HSE06-D3(BJ)//r²SCAN+rVV10 predicts that the reaction [C3H4F3S]* + HfCl4 → Cl* + [C3H4F3S]HfCl3 at a full inhibitor layer of CF3C2H4SH (bound by CF3C2H4SH + OH* → C3H4SF3* + H2O; 3.3 per nm²), less one molecule per cell, on amorphous HfO₂ surface with an OH density of 6.7 nm⁻² (1.19 nm² cell) (remark: not checked against measurements; from a constrained structure, not a true saddle; one patch of a glass that a learned potential made; the constraint may raise the top; the products lie above the transition state) has a transition-state energy relative to the separated reactants of 0.12 eV.